Computed values

a single Cu adatom at an A step (with a square microfacet), with Ti in every second site of its edge, of Cu(111) was studied in DFT-PBEsol (remark: the added element's arrangement is assumed), where its distance to the nearest Cu atom at the step's foot equals 2.34 Å, its AIM atomic charge at the step's foot equals -0.17 e and its Hirshfeld local magnetic moment magnitude at the bottom of the step equals 0.00 μB.